Calculated properties

We ran RPBE//r²SCAN+rVV10 on the reaction Si3H8(g) → Si3H7* + H* (dissociative adsorption) at neighbouring atoms of two dimers in one row (bare Si and bare Si) on adsorbate-free Si(001)-(2×1) (periodic surface cell, 2.36 nm²) (remark: r2SCAN+rVV10 missed its lab check on barriers; other bonds change too) and found that its reverse barrier is 2.94 eV.
We ran RPBE//r²SCAN+rVV10 on the etch step (*N)2(*NH)SiBr + HF(g) + H2O(g) → (*N)2SiBrF···*NH2 + H2O(g) (HF adding across the Si-N back bond (to *NH), with H2O as the proton's relay) on β-Si3N4(0001) with 6.0 × 10¹⁴ NH2/cm² and 6.0 × 10¹⁴ NH/cm² (supercell cross-section 1.50 nm²) (remark: r2SCAN+rVV10 missed its lab check on barriers; other bonds change too; the product isn't quite the equation's) and found that its reverse barrier (from the adsorbed products) is 2.32 eV.
When the etch step (*Ge)2(*SiBr)GeBr → (*Ge)2GeBr2 + *Si (Br moving from its neighbour; once the site has reacted with 1 Br2) on bare Si0.5Ge0.5(100), with buckled dimers (p(2×2)) (1.22 nm^2 surface supercell) is calculated with RPBE//r²SCAN+rVV10 (remark: r2SCAN+rVV10 missed its lab check on barriers; a higher saddle may lie on the way; one random arrangement of the alloy; other bonds change too; the product isn't quite the equation's; the saddle covers only a later part of the step; the saddle covers only part of the step), the reverse barrier is 0.19 eV.
We ran ωB97M-V//r²SCAN+rVV10 on the reaction O-H* + HfCp(NMe2)3 → O-Hf(NMe2)3* + CpH (first ligand exchange) on silanol-terminated SiO2(101) in the α-cristobalite structure, αOH = 4.9 OH/nm² (single silanols only) (periodic surface cell, 1.63 nm²) (remark: r2SCAN+rVV10 missed its lab check on barriers; a higher saddle may lie on the way; other bonds change too) and found that its reverse barrier (from the adsorbed products) is 1.41 eV.
When a Si dangling bond (backed by three Si, a centre of the Pb family) near the interface of Si(110)/SiO2 system (0.7 Å into the Si from interface 2, total charge 0, reaction: Si• + HF → Si-F + H) is calculated with HISS (remark: one path at one site in one model; the released atom ends up bonded, not free; an end point may not be fully relaxed; more than one step, with one saddle converged; not checked against measurements), the reverse barrier is 1.13 eV.